Calculated properties

Bi$_{2}$Sc$_{2}$Sr$_{2}$S (I4/mmm, no. 139)
functional: r²SCAN
volume: 29.5 Å3/atom

BiF$_{2}$Cl (Cmcm, no. 63)
functional: HSE06
volume: 17.7 Å3/atom